compound	symmetry	system	functional	remark	result
LiNbO3-type zinc metastannate	-	-	PET-MAD-S 1.6 (machine-learned potential)	-	volume 11.3 Å³/atom
monoclinic ScInCd2Al2O8	Pm, no. 6	at 3 GPa	PBE	-	lattice constant a 5.752 Å; lattice constant b 3.309 Å; lattice constant c 9.163 Å; density 5.524 g/cm³; mean distance to the nearest neighbour 1.989 Å; shortest distance from Al to its first shell of neighbours 1.841 Å
tetragonal Sr2FeNbO6 (strontium iron niobate)	P4/mmm, no. 123	+3% biaxial strain in the (110) plane	r2SCAN	-	lattice constant a 3.985 Å; lattice constant c 8.299 Å; density 5.298 g/cm³; mean distance to the nearest neighbour 2.130 Å; shortest distance from Nb to its first shell of neighbours 1.979 Å; longest distance from Nb to its first shell of neighbours 1.993 Å
cubic Y2O3 (yttrium oxide)	Ia-3, no. 206	on the lattice of In2O3	r2SCAN	-	hole mass (harmonic mean over directions) 2.421 m_e
tetragonal Mg2ScPO2	I4/mmm, no. 139	-	SevenNet-l3i5 (machine-learned potential)	without LO-TO splitting	highest zone-center phonon frequency 453 cm-1
trigonal Pd2CoNi	P3m1, no. 156	on the lattice of Fe2CoNi	PBEsol	-	net magnetic moment 0.75 μB/atom
alpha-quartz silica	P3_221, no. 154	+2.4% biaxial strain in the (10-10) plane	PET-MAD-S 1.6 (machine-learned potential)	-	energy relative to the unstrained cell 4.824 meV/atom; mean in-plane stress, positive in tension 2.441 GPa
orthorhombic Mo3ReS8	Pmm2, no. 25	+0.5% uniaxial strain along [001]	PBE+D3(BJ)	-	density of states within about 0.4 eV of the Fermi level 0.241 states/eV per atom; energy relative to the unstrained cell 0.236 meV/atom; uniaxial stress, positive in tension 0.941 GPa